Simulation summary

wurtzite-type AlN with yttrium substituted on 33.3% of the cation sites, (0001) thin film under +1% biaxial strain, one quasirandom Al₃₂Y₁₆N₄₈ supercell, monodomain state by r2SCAN (remark: not checked against measurements) → elastic stiffness constant C11 249 GPa, elastic stiffness constant C12 124 GPa, elastic stiffness constant C13 115 GPa, elastic stiffness constant C33 217 GPa, elastic stiffness constant C44 83 GPa
wurtzite-structure GaN containing 16.7 at.% magnesium and 8.33 at.% tantalum relative to total cations, σ = 0, monodomain, single SQS configuration, Ga₃₆Mg₈Ta₄N₄₈ by r2SCAN+rVV10 (remark: not checked against measurements) → elastic stiffness constant C11 309 GPa, elastic stiffness constant C12 128 GPa, elastic stiffness constant C13 103 GPa, elastic stiffness constant C33 312 GPa, elastic stiffness constant C44 83 GPa
Pca2₁ HfO₂ with 6.25% Al on cation sites, compensated by vacancies on 1.56% of O sites, (111) film, -1% biaxial strain, Hf₃₀Al₂O₆₃ SQS cell, single domain, axis 1 = long axis, axis 3 ∥ P (fluorite reference) by LDA (remark: not checked against measurements) → elastic stiffness constant C11 398 GPa, elastic stiffness constant C22 419 GPa, elastic stiffness constant C33 419 GPa, elastic stiffness constant C23 148 GPa, elastic stiffness constant C13 136 GPa, elastic stiffness constant C12 164 GPa
wurtzite-type Ga₀.₇₅Sc₀.₂₅N with indium substituted on 12.5% of the cation sites, σ = 0, monodomain, single SQS configuration, Ga₃₀Sc₁₂In₆N₄₈ by r2SCAN+rVV10 (remark: not checked against measurements) → elastic stiffness constant C11 283 GPa, elastic stiffness constant C12 138 GPa, elastic stiffness constant C13 118 GPa, elastic stiffness constant C33 252 GPa, elastic stiffness constant C44 74 GPa
Pca2₁ ZrO₂ with 6.25% Al on cation sites, compensated by vacancies on 1.56% of O sites, (001) film, 0% biaxial strain, Zr₃₀Al₂O₆₃ SQS cell, single domain, axis 1 = long axis, axis 3 ∥ P (fluorite reference) by r2SCAN (remark: not checked against measurements) → elastic stiffness constant C11 298 GPa, elastic stiffness constant C22 378 GPa, elastic stiffness constant C33 391 GPa, elastic stiffness constant C23 132 GPa, elastic stiffness constant C13 93 GPa, elastic stiffness constant C12 119 GPa
wurtzite Zn0.67Mg0.33O with La on 12.5% of the cation sites and compensating vacancies on 6.25% of the cation sites, stress-free, one quasi-random Zn23Mg16La6O48 cell, single domain by HSE06 (remark: not checked against measurements) → elastic stiffness constant C11 152 GPa, elastic stiffness constant C12 84 GPa, elastic stiffness constant C13 73 GPa, elastic stiffness constant C33 156 GPa, elastic stiffness constant C44 39 GPa
Y,Nb-codoped polar orthorhombic ZrO₂ (Pca2₁) with 3.12% Y and 3.12% Nb on the cation sites, mechanically free, single Zr₃₀YNbO₆₄ SQS, monodomain, long axis as 1, polarization as 3, sign of P taken from the fluorite reference by LDA (remark: not checked against measurements) → elastic stiffness constant C11 395 GPa, elastic stiffness constant C22 389 GPa, elastic stiffness constant C33 367 GPa, elastic stiffness constant C23 132 GPa, elastic stiffness constant C13 126 GPa, elastic stiffness constant C12 163 GPa
wurtzite-type GaN with lanthanum substituted on 8.33% of the cation sites, σ = 0, monodomain, single SQS configuration, Ga₄₄La₄N₄₈ by PBEsol (remark: not checked against measurements) → elastic stiffness constant C11 288 GPa, elastic stiffness constant C12 124 GPa, elastic stiffness constant C13 100 GPa, elastic stiffness constant C33 316 GPa, elastic stiffness constant C44 75 GPa
wurtzite AlN with Ca on 16.7% of the cation sites and Zr on 16.7% of the cation sites, (0001) film at +2% biaxial strain, one quasi-random Al32Ca8Zr8N48 cell, single domain by LDA (remark: not checked against measurements) → elastic stiffness constant C11 253 GPa, elastic stiffness constant C12 128 GPa, elastic stiffness constant C13 116 GPa, elastic stiffness constant C33 170 GPa, elastic stiffness constant C44 91 GPa
polar orthorhombic (Pca21) HfO2 with Pb on 9.38% of the cation sites and compensating vacancies on 4.69% of the O sites, stress-free, one quasi-random Hf29Pb3O61 cell, single domain, axis 1 the long one and 3 along the polarization as counted from fluorite by PBEsol (remark: not checked against measurements) → elastic stiffness constant C11 294 GPa, elastic stiffness constant C22 290 GPa, elastic stiffness constant C33 308 GPa, elastic stiffness constant C23 91 GPa, elastic stiffness constant C13 82 GPa, elastic stiffness constant C12 99 GPa
wurtzite-type Al₀.₇₅Sc₀.₂₅N with gallium substituted on 16.7% of the cation sites, (0001) thin film under -2% biaxial strain, one quasirandom Al₂₈Sc₁₂Ga₈N₄₈ supercell, monodomain state by LDA (remark: not checked against measurements) → elastic stiffness constant C11 341 GPa, elastic stiffness constant C12 170 GPa, elastic stiffness constant C13 139 GPa, elastic stiffness constant C33 301 GPa, elastic stiffness constant C44 83 GPa
Ce-substituted Pca2₁ ZrO₂, 6.25% of cation sites, (111) film, 0% biaxial strain, Zr₃₀Ce₂O₆₄ SQS cell, single domain, axis 1 = long axis, axis 3 ∥ P (fluorite reference) by PBEsol (remark: not checked against measurements) → elastic stiffness constant C11 352 GPa, elastic stiffness constant C22 371 GPa, elastic stiffness constant C33 360 GPa, elastic stiffness constant C23 128 GPa, elastic stiffness constant C13 113 GPa, elastic stiffness constant C12 144 GPa
wurtzite-structure AlN containing 4.17 at.% lithium and 4.17 at.% phosphorus relative to total cations, σ = 0, monodomain, single SQS configuration, Al₄₄Li₂P₂N₄₈ by PBEsol (remark: not checked against measurements) → elastic stiffness constant C11 358 GPa, elastic stiffness constant C12 129 GPa, elastic stiffness constant C13 103 GPa, elastic stiffness constant C33 333 GPa, elastic stiffness constant C44 107 GPa
Si-substituted Pca2₁ Hf₀.₅Zr₀.₅O₂, 6.25% of cation sites, (111) film, -1% biaxial strain, Hf₁₅Zr₁₅Si₂O₆₄ SQS cell, single domain, axis 1 = long axis, axis 3 ∥ P (fluorite reference) by r2SCAN (remark: not checked against measurements) → elastic stiffness constant C11 280 GPa, elastic stiffness constant C22 389 GPa, elastic stiffness constant C33 376 GPa, elastic stiffness constant C23 140 GPa, elastic stiffness constant C13 80 GPa, elastic stiffness constant C12 123 GPa
wurtzite-type Al₀.₆₇Sc₀.₃₃N with yttrium substituted on 8.33% of the cation sites, (0001) thin film under +2% biaxial strain, one quasirandom Al₂₈Sc₁₆Y₄N₄₈ supercell, monodomain state by LDA (remark: not checked against measurements) → elastic stiffness constant C11 270 GPa, elastic stiffness constant C12 155 GPa, elastic stiffness constant C13 139 GPa, elastic stiffness constant C33 133 GPa, elastic stiffness constant C44 114 GPa
wz-Zn₀.₆₇Mg₀.₃₃O with Ga and compensating vacancies on 12.5% and 6.25% of the cation lattice sites, respectively, σ = 0, monodomain, single SQS configuration, Zn₂₃Mg₁₆Ga₆O₄₈ by PBEsol (remark: not checked against measurements) → elastic stiffness constant C11 177 GPa, elastic stiffness constant C12 100 GPa, elastic stiffness constant C13 89 GPa, elastic stiffness constant C33 135 GPa, elastic stiffness constant C44 39 GPa